Computed values

W4Nb3 (space group R-3m) | r²SCAN | density 14.41 g/cm³ | mean distance to the nearest neighbour 2.743 Å | lattice constant a 4.540 Å | lattice constant c 19.64 Å | mean distance from the W site to its 8 nearest neighbours 2.779 Å
Na2SiS3 (space group Cmc2_1) | r²SCAN | density 1.974 g/cm³ | mean distance to the nearest neighbour 2.334 Å | lattice constant a 12.93 Å | lattice constant b 7.645 Å | lattice constant c 5.796 Å | mean distance from the Na site to its 4 nearest neighbours 2.815 Å
PbGe4C (space group P3m1) | r²SCAN | density 6.742 g/cm³ | mean distance to the nearest neighbour 2.279 Å | lattice constant a 3.374 Å | lattice constant c 12.73 Å | mean distance from the Pb site to its 4 nearest neighbours 3.241 Å
Sr3CaTe4 (space group Cmmm) | HSE | density 4.657 g/cm³ | mean distance to the nearest neighbour 3.282 Å | lattice constant a 9.360 Å | lattice constant b 13.24 Å | lattice constant c 4.681 Å | mean distance from Sr to its 6 nearest neighbours 3.328 Å